K2NaInI4 (P2/m, monoclinic) | r²SCAN+rVV10 | electron effective mass mn* (density of states) 0.75 m_0 | CB effective density of states at 300 K 1.6e+19 per cm³ | energy difference between the first and second conduction bands 0.54 eV | hole effective mass mp* 1.7 m_0 | density-of-states mass md* for holes 2.4 m_0 | VB effective density of states at 300 K 9.4e+19 per cm³